DFT results

1. trigonal MgZnSe2 (magnesium zinc selenide) in P3m1, (11-20) surface plane, 4.1-Å-thick slab: PW91 ionisation energy 6.31 eV
2. Ga4In2Se3S3, free-standing 2D crystal: PBEsol+D3(BJ) (remark: doubtful) ionisation energy 6.04 eV